DFT results

- AgCuO (space group #67), +2.4% uniaxial strain along [001]: PBE (remark: doubtful) strain averaged over the two transverse directions -0.893 %
- CsRbMnHgF6 (space group I-4m2): MACE-MPA-0+D3(BJ) (machine-learned potential) cell volume per atom 17.9 Å³ per atom
- IrNi6PtSi8 (space group #6): MACE-MPA-0 (machine-learned potential) arithmetic mean of the Voigt and Reuss shear moduli 72.82 GPa, modulus of elasticity (Hill average) 190.9 GPa
- AlInO3 (space group #167): HSE06@PBE calculated min. direct gap 3.701 eV
- AlB3As4 (space group P-6m2): r2SCAN hole effective mass (harmonic mean over directions) 0.500 m0
- AlB2N3 (space group R32): HSE06 calculated bandgap 2.52 eV
- CNZr2 (space group #166): PBE DOS within ~0.2 eV of EF 0.253 states/eV per atom, average Fermi velocity 8.260 10⁵ m/s
- Co2Ga2Hf (space group #139), +1% uniaxial strain along [001]: SevenNet-l3i5 (machine-learned potential) E(ε) − E(0) 0.238 meV per atom, uniaxial normal stress (compression negative) 0.532 GPa
- Co16Ge6SiW6 (space group #225): PBE cell volume per atom 12.2 Å³ per atom
- BiLi6Sb (space group #187): r2SCAN (remark: doubtful: it includes the strain energy of another functional's geometry) formation energy per atom -0.69 eV atom⁻¹
- RbSb2 (space group #12): MACE-MPA-0 (machine-learned potential) cell volume per atom 42.0 Å³ per atom
- Rb2NiTe2 (space group Immm), +1% uniaxial strain along [010]: PBE E(ε) − E(0) 0.295 meV per atom, uniaxial normal stress (compression negative) 0.270 GPa